Compound, System, Theory, Remark, Mo-F distance in the transition state (breaking bond) [Å], Net Bader charge on the adsorbate in the transition state [e], Zero-point correction to the forward barrier [eV]
reaction MoF* → Mo* + F* on Mo(110) precovered with 10.7 F per nm², 1.12 nm² cell, rev-vdW-DF2, "the layer has a lower arrangement that the search missed; the saddle has no imaginary mode on a rigid slab; the layer rearranges into a higher form than its reference, and a lower one may exist", 2.21, -0.37, -0.01